cesium lithium arsenide (CsLi2As) [R-3m] was studied in GGA-PBEsol, where its theoretical direct band gap equals 0.486 eV. hafnium titanium sulfide (HfTi2S6) [P-31m] (-1.5% (0001) biaxial strain) was studied in PET-MAD-S 1.6+D3(BJ) (machine-learned potential), where its cell volume per atom equals 19.7 Å3/atom. Li2BaCaSb2 [P-3m1] was studied in PBE0, where its lowest zone-centre optic mode frequency (negative when imaginary) equals 71.74 1/cm. Within r²SCAN, Cu3AgGe2Se2Te4 [P1] is found to have a ρ of 5.904 g/cm3, a mean NN distance of 2.490 Å, a lattice parameter a of 6.885 Å, a b lattice parameter of 7.191 Å, a lattice constant c of 7.265 Å and a mean separation ⟨d⟩ between silver and its 4 closest neighbors of 2.735 Å. scandium palladium copper germanide (ScPdCuGe2) [I-4m2] (-3.6% (001) biaxial strain) was studied in r²SCAN, where its cell volume per atom equals 15.8 Å3/atom. Within GGA-PBEsol, sodium lithium indium phosphide (NaLi2InP2) [P-3m1] is found to have a formation energy per atom of -0.38 eV atom⁻¹. In8SnPb [C2/m] (-1.6% biaxial strain in the (010) plane) was studied in HSE, where its cell volume per atom equals 26.9 Å3/atom. Within optB88-vdW, AlAsSiSe [P3m1] (-1% uniaxial strain parallel to [11-20]) is found to have a theoretical band gap Eg of 0.99 eV. Within r²SCAN, Ge2Sc [Fmmm] is found to have a ρ of 5.669 g/cm3, a mean NN distance of 2.670 Å, a lattice parameter a of 4.485 Å, a b lattice parameter of 5.218 Å, a lattice constant c of 9.523 Å and an average nearest-neighbor distance at the 12-coordinate Ge site of 3.024 Å. Within B1WC, ordered NaMg0.5Zn0.5Sb0.25As0.75 [Fmm2] (remark: doubtful: it includes the strain energy of another functional's geometry) is found to have an energy relative to the composition-weighted average of Na2MgZnAs2 and Na2MgZnSb2 in their P-4m2 forms of 9.816 meV atom⁻¹. ordered Ga0.5Al0.5As0.75Sb0.25 [Cmm2] (+1% uniaxial strain parallel to [010]) was studied in MACE-MPA-0 (machine-learned potential), where its cell volume per atom equals 25.1 Å3/atom. MgLu3O [Pm-3m] was studied in r²SCAN, where its formation energy per atom equals -1.24 eV atom⁻¹. Within rSCAN, Hf2CTe [R-3m] is found to have an average DOS within approximately ±0.2 eV of the Fermi level of 0.310 states/eV per atom and a mean magnitude of the group velocity on the Fermi surface of 3.803 10⁵ m/s. In4Al2NSb5 [Pm] was studied in r2SCAN+SOC (remark: doubtful: it includes the strain energy of another functional's geometry), where its formation energy per atom equals -0.09 eV atom⁻¹. Within DFT-LDA, ordered Cd0.75Hg0.25Se0.25Te0.75 [Amm2] is found to have an average DOS within approximately ±0.2 eV of the Fermi level of 0.338 states/eV per atom. Within DFT-LDA, LaSeO [Cmce] is found to have a formation energy per atom of -2.73 eV atom⁻¹.